Computed values

[r2SCAN meta-GGA] intermetallic Cu₁₃Ga₂ [P1̄]: ratio of the density of states at the Fermi level to its mean on the emptier side = 1.142, mean density of states on the emptier side = 0.25 per eV per atom
[r²SCAN+rVV10] Bi4InTe7 [P-3m1]: ratio of the density of states at the Fermi level to its mean on the emptier side = 0.87, mean density of states on the emptier side = 0.38 per eV per atom
[r2SCAN meta-GGA] intermetallic Ho₂Th [Immm]: ratio of the density of states at the Fermi level to its mean on the emptier side = 1.209, mean density of states on the emptier side = 1.20 per eV per atom